Simulation summary

Compound  Space group  System  Method  (S²σ/τ)_max at room temperature [×10¹⁰ W/(m K² s)]  (S²σ/τ)_max at T = 600 K [×10¹⁰ W/(m K² s)]  (S²σ/τ)_max at T = 900 K [×10¹⁰ W/(m K² s)]
Zr7Sr2O16  R-3  electron carriers  HSE06 + SOC  18  27  30